Calculated properties

formula & space group & functional & remark & ΔE$_f$ [eV per atom] \\
\hline
Na2ZnSiSe4 & I-4 & SCAN+rVV10 & - & -0.91 \\
In$_2$PBi & R3m & LAK & doubtful: it includes the strain energy of another functional's geometry & -0.19 \\
K$_2$CdThS$_4$ (potassium cadmium thorium sulfide) & P2/m & DFT (r2SCAN) & - & -1.67 \\
ordered Zn$_{0.5}$Hg$_{0.5}$O & R-3m & RPA@r2SCAN & doubtful: it includes the strain energy of another functional's geometry & -0.98 \\
K$_2$MgGeS$_4$ & I-42m & DFT-LDA & doubtful: it includes the strain energy of another functional's geometry & -1.15 \\
Sr$_2$CaPbTe$_4$ (strontium calcium lead telluride) & P2/m & optB88-vdW & doubtful: it includes the strain energy of another functional's geometry & -1.46 \\
LaAuSi & P63/mmc & DFT (PBEsol) & - & -0.88 \\
intermetallic Mo$_2$PtAg & Pmm2 & RPA@r2SCAN & - & 0.10 \\